At the r²SCAN level, manganese substituting for chromium (3-fold site) in Cr23C6 (chromium carbide) (Fm-3m) (1-in-23 replacement) shows a N(E) within ~0.4 eV of EF of 0.810 states/eV per atom.
At the HSE06 level, a film, in (10-11) orientation, of Ti-Ta compound Ti2Ta (thickness ~9 Å, Zr replacing the outermost Ti atoms) shows a calculated E_gap of 0.0 eV.